Simulation summary

crystal; symmetry; case; method; result
BaZnSbF; P4/nmm; -; vdW-DF-C09; ΔH_f -1.96 eV atom⁻¹
Th2SnPbS6; Pm; 1 + 1 superlattice; PBEsol; V/N 24.4 A^3/atom
CsAuHgSe2; Cmme; -; PBE0; calculated bandgap 2.71 eV
Mg2Ga2S5; -; two-dimensional crystal, bilayer, one layer rotated by 180°, S directly above S; r²SCAN+D4; interlayer binding energy of the bilayer 0.146 J m⁻²